Crystal	Symmetry	System	Functional	Mean separation of the defect's carbon atom from 3 neighbouring tin atoms [Å]
rutile O$_{2}$Sn	P4$_{2}$/mnm	C atom occupying an O lattice site, -1 charge state, C_2v configuration	PBEsol at r²SCAN's lattice	2.070